Calculated properties

Formula	Symmetry	Case	Theory	ΔE_ads of undissociated CO2 at the r²SCAN level [eV]
(111) MnCo7 surface	Fm-3m, No. 225	-	r2SCAN	-0.71
(010) Cu2SiTeSe2 surface	Imm2, No. 44	-	r2SCAN	-0.14
(110) GdHg surface	Pm-3m, No. 221	-	r2SCAN	-2.42
Fe2CoPt5	Pbam	(041) surface	r2SCAN	-0.37
(111) YIn2Sn surface	P4/mmm, No. 123	-	r2SCAN	-0.32
(111) NiRhAs surface	P4/nmm, No. 129	-	r2SCAN	-0.12
(111) SC16 GaAs surface	Pa-3, No. 205	-	r2SCAN	-0.14
Sn3Se3S	P21/m	(101) surface	r2SCAN	-0.14
(121) PtS surface	P4_2/m, No. 84	-	r2SCAN	-0.41
(100) BeZnGe2As4 surface	I-4, No. 82	-	r2SCAN	-0.25
(013) Pt3SnBi5 surface	P2/m, No. 10	-	r2SCAN	-0.11
RhSi	Pnma	(011) surface	r2SCAN	-0.61